Simulation summary

HSEsol predicts that the Nb2Ti4CN5(100) surface [C2/m] (13.6 Å film) (remark: doubtful: it includes the strain energy of another functional's geometry) has a γ_surf of 2.87 J/m².
PET-MAD-S 1.6 (machine-learned potential) gives the AuPtNb(010) surface [Cmcm] (14.9 Å film) a γ_surf of 2.62 J/m².
rev-vdW-DF2 gives the ZnCo2Sc2(100) surface [Immm] (11.8 Å film) (remark: doubtful: it includes the strain energy of another functional's geometry) a γ_surf of 1.83 J/m².
AM05 predicts that the (100) surface of CdHg2Zn2Te5 [C2] (15.0 Å film) (remark: doubtful: it includes the strain energy of another functional's geometry) has a γ_surf of 0.46 J/m².
LDA predicts that the (100) surface of MgNi6In5 [C2/m] (19.6 Å film) (remark: doubtful: it includes the strain energy of another functional's geometry) has a γ_surf of 1.36 J/m².
PBEsol gives the α-cristobalite aluminum phosphate(110) surface (10.2 Å film) a γ_surf of 0.92 J/m².
HSE06 predicts that the (110) surface of CdSiN2 [I-42d] (13.5 Å film) has a γ_surf of 1.90 J/m².
PBEsol gives the (100) surface of LaNiCuSi2 [I-4m2] (4.1 Å film) a γ_surf of 1.60 J/m².